r2SCAN+rVV10 gives the reaction O-H* + MoCl5 → O-MoCl4* + HCl at a full inhibitor layer of (dimethylamino)trimethylsilane (bound by SiMe3(NMe2) + H* → SiC3H9* + C2H7N; 2.8 per nm²), less one molecule per cell, on amorphous SiO2 with 4.1 OH/nm² (slab cell with a surface area of 1.45 nm²) (remark: one patch of a glass that a learned potential made; the slab has a lower form) a partial charge of the reacting O atom at the transition state from Bader analysis of -1.38 e, a partial charge of the reacting H atom at the transition state from Bader analysis of 0.52 e, a partial charge of the reacting Mo atom at the transition state from Bader analysis of 2.20 e and a partial charge of the reacting Cl atom at the transition state from Bader analysis of -0.47 e.